{"compound": "trimethylsilylated α-cristobalite SiO₂(101) (2.4 OSiMe3/nm², 2.4 OH/nm²)", "system": "C atom (in C3H6O; bonded to O and 2 C, and to C of the surface) of reacted acetone (turned into C4H9O (with CH3 from the slab, on Si)), surface coverage 0.61 nm⁻²", "method": "r²SCAN+rVV10", "remark": "one of several forms of this termination; other products may be lower", "bonded C–O distance [angstrom]": 1.44, "bond distance R(C–C) [angstrom]": 1.52, "C–C bond length to the surface [angstrom]": 1.52, "height along the surface normal, measured from the adsorbate-free slab's topmost heavy atom [angstrom]": -0.8}
{"compound": "(001)-oriented ferroelectric BaTiO₃ film (P4mm) sandwiched between short-circuited cobalt-terminated CoAl(001) electrodes", "system": "film: 17 cation layers, termination: BaO, electrodes: CoAl (CsCl prototype) strained to the film, model: abrupt single-domain", "method": "r²SCAN+rVV10", "remark": "not checked against measurements; carriers spilled into the film in r2SCAN+rVV10, so barriers and fields reflect a pinned band edge, not the interface", "out-of-plane polarization at the film center normalized to the bulk value [%]": 75}
{"compound": "diamond-cubic Ge", "space_group": "Fd-3m", "system": "interstitial Ge, in its lowest form at each charge", "method": "HSE", "(0/+2) charge transition level above the VBM [eV]": 0.30, "shift per unit pressure of the (+2/0) defect level measured from the valence band edge, E_T − E_V [meV/GPa]": -3, "shift per unit pressure of the (+2/0) trap depth measured from the conduction band edge, E_C − E_T [meV/GPa]": 54}
{"compound": "an intermediate of the gas-phase ligand exchange TaF5 + AlH3 → TaHF4 + AlH2F", "system": "singlet, with both the old and the new bonds", "method": "ωB97X-D3(BJ)", "r(Ta–F) of the scissile bond [angstrom]": 2.08, "bond order (Mayer) of the Ta–F bond broken on going from reactants to products": 0.46, "r(Al–H) of the scissile bond [angstrom]": 1.74, "bond order (Mayer) of the Al–H bond broken on going from reactants to products": 0.41, "Ta–H distance (bond formed in the reaction) [angstrom]": 1.94, "Mayer bond order of the new Ta–H bond made by the reaction": 0.52}
{"compound": "electron-impact cracking of Sn(OH)₃ gas to Sn(OH)₂⁺ + OH + 2e⁻", "method": "ωB97M-V//ωB97X-D3(BJ)", "remark": "not checked against measurements", "thermodynamic threshold energy at 0 K [eV]": 11.24}
{"compound": "gaseous ZnH(SiH3)", "system": "name: hydrido(silyl)zinc", "method": "binary-encounter-Bethe (BEB) theory on Hartree-Fock orbitals with an ωB97M-V threshold", "remark": "not checked against measurements", "peak electron-impact TICS [Å²]": 7.94, "electron energy at which the ionization cross section peaks [eV]": 63}
{"compound": "Ga replacing In, plus added H, near the interface of an amorphous HfO₂ layer on amorphous In₂O₃", "system": "within non-crystalline In₂O₃, 3.1 Å from interface no. 1", "method": "HSE", "remark": "one site in one model; not checked against measurements", "H binding energy relative to interstitial H 4.9 Å into a-In₂O₃, positive if bound, E_F at the VBM of a-In₂O₃ [eV]": -0.22, "E_bind (> 0 if bound) relative to interstitial H 4.9 Å into amorphous In₂O₃, E_F at mid-gap (a-In₂O₃) [eV]": -0.22, "binding energy relative to interstitial H 4.9 Å into amorphous In₂O₃, bound positive, Fermi level at the amorphous In₂O₃ conduction band edge [eV]": 0.09}
{"compound": "the aqueous cleavage of the Sn-O bond of Sn(CH3)(OH)2-OSn(OH)2CH3 (a cluster model of a tin-oxo resist) by NH3", "system": "3 further explicit waters, etchant at 1 mol/L, a path on which the metal first binds the new group", "method": "ωB97M-V/SMD//B3LYP-D4", "remark": "this method missed its lab check; the change with temperature is unreliable; the metal has fewer neighbors than in many solids, so may react far more easily than its film; the metal may hold too few waters; ωB97M-V's barriers on metals are below measured ones; forms with a further bridge, which can be much lower, were left out", "activation free energy at 80 °C (largest rise from the reactants or any earlier minimum) [kJ mol⁻¹]": 31.8, "lg(k/s⁻¹) per bond from Eyring theory at 80 °C and c(etchant) = 1 mol/L": 8.2}
{"compound": "perovskite CaTiO3", "system": "(001) film clamped to the lattice of LaNiO3, space group P21/m, pseudocubic axes a ≤ b, single domain at 0 K and fixed strain", "method": "LDA", "remark": "the same calculation in r2SCAN+rVV10 missed its lab check; functionals disagree over twofold along one direction; r2SCAN+rVV10 overestimates undoped CaTiO3's permittivity", "lowest principal static dielectric constant": 147, "middle principal value of the diagonalised static permittivity tensor": 160, "largest eigenvalue of the static dielectric tensor": 231}
{"compound": "H-terminated Si(110) (apart from the reaction site)", "system": "band of the antisymmetric deformation of CH3 bonded to Si (2 modes per cell) at the reacting site after the step SiH3CH3(g) → SiH2CH3* + H* (at two bonded surface atoms (bare Si and bare Si)), A_cell = 1.3 nm²", "method": "r²SCAN+rVV10", "remark": "not checked against measurements; this method's intensities are noisy on Si and Ge, and weak ones by twofold or more; the product may have lower forms", "IR band intensity per simulation cell (electric field along the surface normal) [km/mol]": 2.5}
{"compound": "gas-phase dissociative electron attachment e⁻ + InMe2(hfac) → InMe(hfac)⁻ + CH3", "system": "hfac: hexafluoroacetylacetonato", "method": "B2GP-PLYP-D3(BJ)//ωB97X-D3(BJ)", "remark": "not checked against measurements", "thermodynamic threshold energy at 0 K [eV]": 0.42}
{"compound": "ruthenium interstitial in hydrogenated silicon nitride glass (SiN:H), 20 at.% hydrogen", "system": "averaged over the lowest-energy site in each cell", "method": "HSE06 on r²SCAN geometries", "remark": "not checked against measurements; the glass is a bond-switching model; charge or spin leaves the guest in some cells; an electronic state is unsure; the guest binds to a flaw of the glass in some cells; this method may prefer other sites", "(+2/+3) charge transition level above the VBM [eV]": 0.06}
{"compound": "Al(Me-amd)(CH₃) on the Al/Ni-terminated NiAl(110) surface", "system": "Me-amd: N,N'-dimethylacetamidinate", "method": "RPBE//rev-vdW-DF2", "remark": "the same calculation in rev-vdW-DF2 missed its lab check", "formation energy w.r.t. Al(s) + CH₄(g) + NH₃(g) + H₂(g) [eV]": 4.72}
{"compound": "Mg1 O1", "system": "Mnᵢ, μ_i = μ_i(pure element) for every species", "method": "HSE", "remark": "a lower state may be missing; a hybrid suits this metal reservoir poorly; not checked against measurements", "E_form (E_F at midgap) [eV]": 7.69, "equilibrium charge state for a mid-gap Fermi level [e]": 1, "formation energy in the +3 charge state with the Fermi level at the valence band maximum [eV]": -0.66, "formation energy in the +2 charge state with the Fermi level at the valence band maximum [eV]": 1.18, "formation energy in the +1 charge state with the Fermi level at the valence band maximum [eV]": 4.42, "formation energy in the 0 charge state with the Fermi level at the valence band maximum [eV]": 10.10}
{"compound": "the reaction HF* → F* + H* on Si/Ti-terminated Ti5Si3(0001)", "method": "r²SCAN+rVV10//rev-vdW-DF2", "remark": "not checked against measurements; run without spin, with rev-vdW-DF2's change with spin added; the program warned about an electronic state", "energy change of the surface reaction, each species adsorbed on its own [eV]": -3.60}
{"compound": "wurtzite GaN with Ca on 25% of the cation sites and Zr on 25% of the cation sites", "system": "stress-free, one quasi-random Ga24Ca12Zr12N48 cell, lowest unconstrained path found for polarization reversal in 48 formula units", "method": "r²SCAN+rVV10", "V_TS per cation [Å³]": 27.36, "c/a ratio at the transition state": 1.457, "theoretical energy gap (at the transition state) [eV]": 1.67}